optB88-vdW//rev-vdW-DF2 run on reaction Ta(N(CH3)2)(NH)* → Ta(HN(CH3)2)N* on N-terminated ε-TaN(10-11) (remark: the same calculation in rev-vdW-DF2 missed its lab check) finished: activation energy from the adsorbed reactant = 1.77 eV
HSE06-D3(BJ)//r2SCAN+rVV10 run on amorphous InGaZnO4 with an OH coverage of 6.9 nm⁻², etch step *Zn + *OH + HI(g) → *Zn-I + H2O(g) (HI turning OH into H2O, with its I going to Zn), 1.16 nm² cell (remark: not checked against measurements; no saddle was found; one patch of a glass that a learned potential made; the barrier from the intact adsorbed state is unknown; the surface is metastable, as it has a lower form) finished: effective barrier including desorption, defined as the largest rise from any state to a later state = 0.15 eV
r2SCAN+rVV10 run on wurtzite Al0.75Sc0.25N with La on 16.7% of the cation sites, stress-free, one quasi-random Al28Sc12La8N48 cell finished: effective coordination of Al atoms = 3.9, average bond length of Al = 1.923 Å, effective coordination of La atoms = 4.1, average bond length of La = 2.344 Å, effective coordination of Sc atoms = 4.0, average bond length of Sc = 2.107 Å
r2SCAN-D4//ωB97X-D3(BJ) run on the gas-phase dissociative electron attachment e⁻ + InMe2(OiPr) → InMe2 + OiPr⁻ (remark: not checked against measurements) finished: reaction threshold energy from thermochemistry at 0 K = 1.58 eV